DFT (r2SCAN) run on Ni5Ge in Cmmm, (100) surface, 3.5 Å film finished: mean distance to the nearest neighbour = 2.379 Å, distance between the film's outermost nuclei = 1.889 Å, shortest distance between two atoms = 2.341 Å
hybrid DFT (HSE06) run on ordered In0.5Al0.5P0.25As0.75 in P3m1, (11-20) surface, 10.3 Å thick finished: mean distance to the nearest neighbour = 2.467 Å, distance between the film's outermost nuclei = 9.153 Å, shortest distance between two atoms = 2.281 Å
DFT (r2SCAN) run on Ca2LaCu in P4mm, (110) surface, 7.6 Å film finished: mean distance to the nearest neighbour = 3.178 Å, distance between the film's outermost nuclei = 5.445 Å, shortest distance between two atoms = 2.916 Å
DFT (r2SCAN) run on GeNi3 in I4/mmm, (100) surface, 7.2 Å thick finished: mean distance to the nearest neighbour = 2.396 Å, distance between the film's outermost nuclei = 5.510 Å, shortest distance between two atoms = 2.378 Å
hybrid DFT (HSE06) run on Mg2C3 in C2/m, (010) surface, 11.6 Å film finished: mean distance to the nearest neighbour = 1.684 Å, distance between the film's outermost nuclei = 9.500 Å, shortest distance between two atoms = 1.318 Å
DFT (r2SCAN) run on Al3Mg2Rh in P63/mmc, (10-10) surface, 4.5 Å thick finished: mean distance to the nearest neighbour = 2.696 Å, distance between the film's outermost nuclei = 3.102 Å, shortest distance between two atoms = 2.598 Å
DFT (r2SCAN) run on Ag5Au6Sn in C2/m, (010) surface, 8.7 Å thick finished: mean distance to the nearest neighbour = 2.796 Å, distance between the film's outermost nuclei = 7.239 Å, shortest distance between two atoms = 2.775 Å
DFT (PBEsol) run on CrN3U2 in Immm, (010) surface, 5.5 Å thick (remark: doubtful) finished: mean distance to the nearest neighbour = 2.116 Å, distance between the film's outermost nuclei = 4.141 Å, shortest distance between two atoms = 1.925 Å
DFT (r2SCAN) run on IrPt3Sb8 in R-3, (0001) surface, 11.2 Å thick finished: mean distance to the nearest neighbour = 2.670 Å, distance between the film's outermost nuclei = 9.671 Å, shortest distance between two atoms = 2.642 Å
DFT (r2SCAN) run on inverse Heusler CoFe2Ge, (110) surface, 6.0 Å thick finished: mean distance to the nearest neighbour = 2.429 Å, distance between the film's outermost nuclei = 4.319 Å, shortest distance between two atoms = 2.417 Å
DFT (r2SCAN) run on MnTaTi2 in P4/mmm, (110) surface, 4.2 Å thick finished: mean distance to the nearest neighbour = 2.462 Å, distance between the film's outermost nuclei = 2.022 Å, shortest distance between two atoms = 2.380 Å
DFT (r2SCAN) run on AuSrZn3 in I4mm, (100) surface, 6.4 Å thick finished: mean distance to the nearest neighbour = 2.682 Å, distance between the film's outermost nuclei = 4.250 Å, shortest distance between two atoms = 2.505 Å